compound, system, method, remark, "ideal coercive field from the steepest point of the switching energy profile, forward [MV/cm]", "intrinsic coercive field from the maximum slope of the switching path, backward [MV/cm]"
wurtzite AlN co-doped with Ca (16.7% of cation sites) and Si (16.7% of cation sites), "ε = 0% (biaxial), (0001) film, Al32Ca8Si8N48 SQS supercell, collective wurtzite-to-wurtzite inversion via the layered-hexagonal geometry", r2SCAN+rVV10, this method missed its lab check; real films switch at far lower fields, 41.9, 43.7